Computed values

## Li2InGaSe4 (I-42m)
optB88-vdW results
mean electron effective mass: 0.13 m_e

## Pt1 S4 Se2 Sn2 (C2/m)
DFT (LDA) results
mean electron effective mass: 0.32 m_e

## Ag2 Cd1 Ge1 S2 Se2 (Fmm2)
DFT-r2SCAN results
mean electron effective mass: 0.10 m_e

## Cr1 F6 In1 Sn1 (P3)
DFT-HSE06 results
mean electron effective mass: 1.12 m_e